First-principles data

1. Mg3Sc3Pd2Au (P-62m): HSE06 density of states within about 0.2 eV of the Fermi energy 0.679 states/eV per atom
2. Pt2Ni5Ga2(1 0 0) (C2/m), 10.5 Å thick: PBEsol density of states within about 0.2 eV of the Fermi energy 1.374 states/eV per atom
3. Sc4FeGa, thin (010)-oriented layer, approximately 12 Å thick, indexed in the ordered unit cell, with Ti on the outermost Sc sites: PBEsol density of states within about 0.2 eV of the Fermi energy 1.075 states/eV per atom
4. ordered Hf0.5Ti0.5Ag(1 1 0) (P4mm), 4.7 Å thick: r2SCAN+SOC density of states within about 0.2 eV of the Fermi energy 1.184 states/eV per atom
5. W2C, (11-20) film, about 10 Å thick, with Mo for the outermost W: HSE06 density of states within about 0.2 eV of the Fermi energy 0.436 states/eV per atom
6. RhCo2Ni(1 1 0) (P4mm), 7.2 Å thick: rMS-RPBEl density of states within about 0.2 eV of the Fermi energy 1.089 states/eV per atom, degree of spin polarisation around E_F -65.11 %, largest on-site spin moment 2.076 Bohr magnetons
7. PtPd5(0 1 0) (C2/m), 16.5 Å thick: PBEsol density of states within about 0.2 eV of the Fermi energy 2.163 states/eV per atom
8. MgY2Ag(1 1 0) (P4/mmm), 7.8 Å thick: PBEsol density of states within about 0.2 eV of the Fermi energy 1.303 states/eV per atom
9. La2PdAl6, thin (10-10)-oriented layer, with a thickness of about 10 Å, orientation given in the ordered crystal's own axes: PBEsol density of states within about 0.2 eV of the Fermi energy 0.504 states/eV per atom
10. ordered NbNiGe0.5Si0.5(0 1 0) (Pmc21), 14.2 Å thick: LDA density of states within about 0.2 eV of the Fermi energy 0.779 states/eV per atom
11. TiTa8(1 0 0) (I4/mmm), 19.6 Å thick: r2SCAN+SOC density of states within about 0.2 eV of the Fermi energy 1.238 states/eV per atom
12. LiTl (Pm-3m), (110) surface, 21.7 Å film: PBEsol (remark: doubtful) density of states within about 0.2 eV of the Fermi energy 0.319 states/eV per atom